First-principles data

Task: estimate the LC-ωPBE result for Si dangling bond back-bonded to two Si and one O near the HfO2/Si(001) interface (0.4 Å into the Si from interface 1, the upper (001) face of Si against HfO2, total charge 0, reaction: Si• + HCl → Si-Cl + H) (remark: one path at one site in one model; the released atom ends up bonded, not free; an end point may not be fully relaxed; the path dips below its start; not checked against measurements).
Answer: initial-state energy relative to the isolated neutral dangling bond and gas-phase HCl 1.26 eV

Q: What does harmonic transition-state theory on optB88-vdW//rev-vdW-DF2 give for the reaction Si3H8* → SiH3SiHSiH3* + H* on Si-terminated MnP-type RhSi(011) (axes b < a < c) precovered with 4.4 CH2CHCH2 per nm² (simulation cell of 1.58 nm² in the surface plane) (remark: the same calculation in rev-vdW-DF2 missed its lab check on clean surfaces' barriers; the saddle has no imaginary mode on a rigid slab; the barrier may be too low, as DFT didn't follow the whole path)?
A: The log₁₀ of the forward rate constant kf (s⁻¹) at 200 °C is -3.6, the log₁₀ of the forward rate constant kf (s⁻¹) at 300 °C is -1.0, the log₁₀ of the forward rate constant kf (s⁻¹) at 400 °C is 0.9 and the log10 of the probability of reaction per impinging gas molecule at 300 °C, provided the layer does not block it is -12.6.

Q: What does HSE06 hybrid DFT give for an O vacancy near the interface of SiO2 on Si(111) (2.5 Å into the amorphous SiO2 from interface 2, at a site bonded to 2 Si) (remark: one site in one model; the carrier is trapped on other atoms nearby; its rebonding leaves an atom further out short of a bond; the defect moves or rebonds away from this site; this method missed its lab check)?
A: The isotropic part of the 29Si hyperfine tensor at the atom with the largest spin, charge state +1 is -292.4 MHz.

Q: What does r²SCAN molecular dynamics give for the recoil ejection of F from the surface of surface obtained by adding 17.8 F atoms per nm² to bare Al(110) (PKA: outermost F with 2 F–Al bonds to the surface, E_PKA = 10.02 eV, direction: outward normal, cell: 0.90 nm², temperature: 0 K, one trajectory) (remark: the fragment may still share charge with the slab where its flight was stopped)?
A: The restoring force on F at 5.48 fs is 4.30 eV/Å, the restoring force on F at 11.65 fs is 4.03 eV/Å, the restoring force on F at 17.64 fs is 3.01 eV/Å, the restoring force on F at 26.08 fs is 2.07 eV/Å, the restoring force on F at 36.04 fs is 1.37 eV/Å and the restoring force on F at 45.6 fs is 0.81 eV/Å.

Task: estimate the rev-vdW-DF2 result for adsorbed CH3CH2O on Mo(110) with preadsorbed N(CH3)2 at 4.5 per nm² (simulation cell of 1.12 nm² in the surface plane) (remark: the layer rearranges into a higher form than its reference, and a lower one may exist).
Answer: smallest bond length between O of the adsorbate and Mo of the surface 2.13 Å, length of the C–H bond in the adsorbed state 1.10 Å, internal C-C bond length of the adsorbate 1.51 Å and length of the C–O bond in the adsorbed state 1.45 Å

Task: estimate the optB88-vdW//rev-vdW-DF2 result for breakdown of SiClCH2CHCH2 already adsorbed on Co/Si-terminated CoSi2(110) into CH2CHCH2* and SiCl* (remark: not checked against measurements; the surface itself rearranges).
Answer: surface reaction energy ΔE, each adsorbate in its own cell 0.29 eV

Q: What does r²SCAN ΔSCF on r²SCAN+rVV10 geometries give for a surface Zn atom (bonded to 4 O; 2.6 Å below the adsorbate-free surface's top heavy atom) beside intact adsorbed HF on amorphous InGaZnO4 with 6.9 OH per nm² (coverage 0.86 per nm²) (remark: its lab check passed, but had no case like this; one small patch, and a learned potential made the glass; the surface is metastable, as it has a lower form; its calibration, in a metal, may not carry over; at best metastable, as a reacted form is lower; a bond of the surface opens)?
A: The Zn 2p3/2 binding energy (referenced to the vacuum level of the adsorbate-free surface, calibrated to one measured line) is 1026.03 eV.

Task: estimate the r2SCAN meta-GGA result for the vacancy-Si pair (V_Zr–Si_Zr) in monoclinic ZrO2 (No. 14) (charge -4, C1 symmetry, local vibrational mode: the 2nd highest of 3, mainly a stretch of O-Si) (remark: its lab check passed, but had no case like this).
Answer: Δω_harm (²⁸Si→³⁰Si at defect Si) -6.7 cm^-1 and change in harmonic vibrational frequency on ¹⁸O labelling of one ¹⁶O lying 1.58 Å from the Si of the defect -34.1 cm^-1

Task: estimate the r2SCAN meta-GGA result for Fe diffusion via vacancies in MoC (molybdenum carbide) (No. 187) (substitutional on the Mo site, paired with V_Mo) (remark: this method missed its lab check).
Answer: activation energy of diffusion at a fixed vacancy concentration 2.58 eV

Q: What does r²SCAN with semicore states give for an In atom (bonded to 4 O at 1.98 to 2.14 Å) in amorphous In-Zn oxide (In:Zn = 1:5) (defect-free, quenched sample 5) (remark: such values missed their lab check, which had only other elements; a learned potential made the glass; the sign means little, as η is near 1)?
A: The C_Q(¹¹⁵In) is -315 MHz.

Q: What does r²SCAN on HSE06 geometries give for Fe on Mg's site in MgO (Fm-3m) (charge 0, spin 2, about C2h symmetry, nucleus: Mg with 6 O at 2.09 to 2.10 Å, 4.22 Å from the atom with the most spin, mean of 2 alike)?
A: The CQ(²⁵Mg) is -0.18 MHz and the Voronoi spin population of the atom is 0.004 electrons.

Q: What does r2SCAN meta-GGA give for the Zr-N pair (Zr_Si–N_O) in alpha-quartz SiO2 (No. 154) (minimum-energy configuration at every charge state) (remark: the supercell may bias an open shell's anisotropy; depends on the cell's size; not checked against measurements)?
A: The slope of defect formation energy vs. (001) biaxial tensile strain, charge state +2, Fermi level at VBM is -79 meV/%, the strain sensitivity of the defect formation energy under [100] uniaxial tensile stress, signed minimum over orientations (q = +2, Fermi level at VBM) is -132 meV/% and the max. dE_f/dε over orientations (uniaxial stress ∥ [100], tensile ε > 0, q = +2, EF = E_VBM) is 72 meV/%.

Task: estimate the RPBE//r²SCAN+rVV10 result for the reaction Hf* + 4 F* + 2 pyridine(g) → Hf vacancy + HfF4(py)2(g) (py = pyridine) at a top Hf atom (originally bonded to 6 F; already out on the surface, 6.3 Å from its lattice site) on fluorinated monoclinic HfO2(-111), with 18.3 F per nm² (in a rebuilt form of the surface, 1.31 nm² cell) (remark: not checked against measurements; the surface has many rebuilt forms, and lower ones may exist; the surface is metastable, as it has a lower form).
Answer: overall ΔE per removed atom -0.27 eV

Q: What does LAK on r²SCAN geometries give for an O atom (bonded to 2 In and 2 Zn at 1.93 to 2.19 Å) in amorphous In-Ga-Zn oxide (In:Ga:Zn = 5:1:6) (defect-free, quenched sample 6) (remark: such values missed their lab check; a learned potential made the glass)?
A: The C_Q(¹⁷O) is 1.41 MHz.

Task: estimate the r²SCAN on HSE06 geometries result for a substitutional Cr impurity at the Si site in 3C-SiC (3C polytype, charge 0, spin 1, about Td symmetry, nucleus: Cr with 4 C at 1.95 Å, part of the defect and with the most spin) (remark: not checked against measurements).
Answer: nuclear quadrupole coupling e²qQ/h of ⁵³Cr 0.00 MHz

Q: What does LAK with a full core hole on r²SCAN geometries give for an O atom (neighbours Zn at 1.88 Å (which has 4 O), Zn at 1.89 Å (4 O), Zn at 1.90 Å (5 O)) in Ga-Zn-O in the amorphous phase (Ga:Zn at. ratio 1:2) (defect-free, melt-quenched sample 1, broadened by 1 eV, energy scale aligned to the experimental peak of ZnO) (remark: such values missed their lab check; a learned potential made the glass)?
A: The O K-edge absorption threshold (taken at a cross-section of 0.25 Mb) is 531.62 eV, the centroid energy of the O K-edge absorption spectrum between 528 and 548 eV is 538.44 eV, the energy position of peak 1 of 3 in the O K-edge X-ray absorption near-edge structure is 536.0 eV, the position of the 2nd of 3 oxygen K-edge absorption peaks is 541.2 eV and the position of the 3rd of 3 oxygen K-edge X-ray absorption peaks is 543.3 eV.

Q: What does HISS + one-dimensional multiphonon theory with HSE06 coupling give for a substitutional Fe impurity at the Ti site in rutile TiO2 (No. 136) (spin magnetic moments of 4 and 5 μB in charge states 0 and -1, respectively) (remark: a lower electronic state was found; depends on the cell's size; the host also self-traps holes; other routes probably dominate; such values missed their lab check badly, and real capture can be far faster)?
A: The hole trapping cross-section at 300 K, direct multiphonon mechanism, trap charge -1 before capture is 9.7e-18 cm².

Task: estimate the CCSD(T)//ωB97X-D3(BJ) result for the gas-phase dissociative ionization e⁻ + PhPO3H2 → Ph + PO(OH)2⁺ + 2 e⁻ (parent molecule: phenylphosphonic acid) (remark: not checked against measurements).
Answer: thermochemical reaction threshold ΔE(0 K) 12.47 eV

Task: estimate the DD-PBE0 on r²SCAN geometries result for an extra Pd atom in hydrogenated amorphous silicon nitride (SiN:H) with 20% H (mean over cells' lowest sites) (remark: not checked against measurements; the glass is a bond-switching model; the guest binds to a flaw of the glass in some cells).
Answer: (2+/+) thermodynamic transition level above the valence band edge 1.70 eV, (+/0) thermodynamic transition level above the valence band edge 2.49 eV and (0/-) thermodynamic transition level above the valence band edge 4.14 eV

Task: estimate the r2SCAN meta-GGA result for an O atom (bonded to 1 In, 1 Ga and 2 Zn; 2.59 Å from the defect) at interstitial H (charge +1; as a hydroxyl; nearest metals Zn at 2.4 Å, In at 2.6 Å, In at 2.7 Å, Zn at 2.9 Å and Zn at 3.0 Å) in amorphous In-Ga-Zn oxide (In:Ga:Zn = 1:1:2) (remark: not checked against measurements; a learned potential made the glass; without the cell's charged background, about 0.2 eV higher per unit of positive charge; with the core hole its sign may differ).
Answer: initial-state ΔBE(O 1s) vs. the O mean in the defect-free film 0.47 eV and O 1s binding energy shift without final-state effects, relative to the same atom in the absence of the defect 0.23 eV

Q: What does LAK on r²SCAN geometries give for an O atom (bonded to 1 In and 2 Ga; 2.71 Å from the defect) at an O vacancy holding one H (charge -1; as H on metal; the missing O was bonded to 1 In and 2 Ga; nearest metals In at 1.5 Å, Ga at 2.1 Å, Ga at 2.1 Å, In at 3.2 Å and Ga at 3.4 Å) in In-Ga-O in the amorphous phase (In:Ga at. ratio 2:1) (remark: such values missed their lab check; a learned potential made the glass; the structure isn't a minimum in HSE06; it may ionize in a larger cell; metals trap two of the electrons, and in HSE06 such forms are almost never as stable as charge +1)?
A: The C_Q(¹⁷O) is -4.24 MHz.

Task: estimate the PBE0-D4//rev-vdW-DF2 result for Ni2(C8H20O4Sb)4(s) → Ni2(C8H20O4Sb)4(g) (crystal of discrete molecules packed in P-1, 1 f.u. in the primitive cell) (remark: the same calculation in rev-vdW-DF2 missed its lab check on differences between like compounds).
Answer: ΔE_sub (static, no vibrations) 221.5 kJ/mol, enthalpy of sublimation at 298 K, estimated as the static sublimation energy minus 2RT 216.5 kJ/mol and D4 vdW part of the vibrationless sublimation energy 252.0 kJ/mol

Task: estimate the RPBE result for boundary diffusion of Al in hcp Ru along the (20-21)[1-210] symmetric tilt boundary (remark: the same calculation in r2SCAN missed its lab check).
Answer: Ea along [1-210], with any defect formation energy included 2.82 eV, Ea along [10-1-4], with any defect formation energy included 4.17 eV, activation energy in the easiest direction minus the bulk value -1.62 eV and activation energy of the triple product sδD_gb minus that of bulk diffusion (easiest direction) -2.19 eV

Task: estimate the LC-ωPBE-D3(BJ)/SMD//B3LYP-D4 result for the aqueous cleavage of the Ge-Se bond of GeH2(OH)-SeGeH3 (a cluster model of GeSe) by OH⁻ (3 further explicit waters, etchant at 1 mol/L, direct path with no adduct) (remark: this method missed its lab check).
Answer: relative Gibbs energy of the pre-reactive complex (25 °C, separated reactants as zero) 6.9 kJ/mol, activation free energy with respect to the isolated reactants at 25 °C (Ge–Se scission with Ge–O formation and H transfer) 46.5 kJ/mol and Gibbs free energy of the product complex relative to the separated reactants at 25 °C -14.6 kJ/mol